HSE06 (partly with r²SCAN force constants) + T-matrix and Boltzmann transport predicts that a Co dopant on a Si site in 3C-SiC (charge +1, no free-carrier scattering, 1e20 defects/cm³, 300 K, relaxation-time approximation) (remark: the same calculation in r2SCAN missed its lab check on dopants that give free carriers; the defect's scattering is probably a little low; may not be converged in the phonon mesh; from a small supercell, whose images affect the defect strongly) has a phonon frequency at 50% cumulative lattice thermal conductivity of 3.1 THz and a phonon mean free path ℓ at which the normalised accumulated κ is 50% of 1100 nm.